{"formula": "hydroxylated α-Al2O3(0001), with 15.3 bridging OH per nm²", "case": "surface O atom (bonded to 2 Al, and to Hf of the adsorbate; accepting an H bond from O; level with the adsorbate-free surface's top heavy atom) beside the adsorbed product of the step O-H* + Hf(OtBu)4 → O-Hf(OtBu)3* + tBuOH, coverage 0.73 per nm²", "xc": "HSE06 ΔSCF on r2SCAN+rVV10 geometries", "remark": "its lab check passed, but had no case like this; the product may have lower forms", "O 1s XPS peak position on a binding-energy scale zeroed at the adsorbate-free surface's vacuum level and calibrated with one measured line [eV]": 533.51, "ΔBE(O 1s) vs. the substrate peak [eV]": -0.65}
{"formula": "hydroxylated α-cristobalite SiO2(101) (single silanols, 4.9 OH/nm²)", "case": "surface O atom (bonded to Si, and to Al of the adsorbate; 0.4 Å below the adsorbate-free surface's top heavy atom) beside the adsorbed product of the step Al-O-H* + Hf(NMe2)4 → Al-O-Hf(NMe2)3* + HNMe2 (earlier: AlMe3 monomer binds at O-H and loses Me as CH4, then H2O replaces the grafted group's Me with OH, releasing CH4 (twice)), surface coverage 0.61 nm⁻²", "xc": "HSE06 ΔSCF on r2SCAN+rVV10 geometries", "remark": "its lab check passed, but had no case like this; the product may have lower forms", "O 1s XPS peak position on a binding-energy scale zeroed at the adsorbate-free surface's vacuum level and calibrated with one measured line [eV]": 536.86, "ΔBE(O 1s) vs. the substrate peak [eV]": -1.09}
{"formula": "amorphous HfO2 with 6.7 OH per nm²", "case": "O atom (bonded to H and C, and to Hf of the surface; donating an H bond to O) of intact adsorbed MeOH, coverage 0.84 per nm²", "xc": "r2SCAN ΔSCF on r2SCAN+rVV10 geometries", "remark": "its lab check passed, but had no case like this; one small patch, and a learned potential made the glass", "O 1s XPS peak position on a binding-energy scale zeroed at the adsorbate-free surface's vacuum level and calibrated with one measured line [eV]": 537.68, "ΔBE(O 1s) vs. the substrate peak [eV]": 3.33, "initial-state contribution to the O 1s core-level shift relative to the substrate peak [eV]": 1.78, "ΔBE_final(O 1s) vs. substrate peak [eV]": 1.55}
{"formula": "dimerized Si(100) (2×1) with a monolayer of H, one on each dimer atom", "case": "O atom (in C5H3F6O2; bonded to C, and to Si of the surface; accepting an H bond from O) of reacted hexafluoroacetylacetone (enol) (turned into C5H3F6O2 (with H from the slab, on Si)), surface coverage 0.85 nm⁻²", "xc": "r2SCAN ΔSCF on r2SCAN+rVV10 geometries", "remark": "its lab check passed, but had no case like this; other products may be lower", "O 1s XPS peak position on a binding-energy scale zeroed at the adsorbate-free surface's vacuum level and calibrated with one measured line [eV]": 537.05}
{"formula": "InGaZnO4 (amorphous, 6.9 surface OH per nm²)", "case": "surface O atom (bonded to Ga and In, and to Ga of the adsorbate; 0.4 Å below the adsorbate-free surface's top heavy atom) beside the adsorbed product of the step O-GaMe2* + H2O → O-GaMe(OH)* + CH4 (earlier: GaMe3 binds at O-H and loses Me as CH4), surface coverage 0.86 nm⁻²", "xc": "HSE06 ΔSCF on r2SCAN+rVV10 geometries", "remark": "its lab check passed, but had no case like this; one small patch, and a learned potential made the glass; the surface is metastable, as it has a lower form; the product may have lower forms", "O 1s XPS peak position on a binding-energy scale zeroed at the adsorbate-free surface's vacuum level and calibrated with one measured line [eV]": 535.02, "ΔBE(O 1s) vs. the substrate peak [eV]": 0.49}